First-principles data

According to r2SCAN+rVV10, BiSbSe3 (space group Cm) has a mean electron mass of 0.13 electron masses.
According to DFT (r2SCAN), Lu2CH2 (space group I-4m2) has a density of 6.108 g/cm³, a mean distance to the nearest neighbour of 2.128 Å, a lattice constant a of 4.067 Å, a lattice constant c of 11.97 Å and a mean distance from the Lu site to its 5 nearest neighbours of 2.202 Å.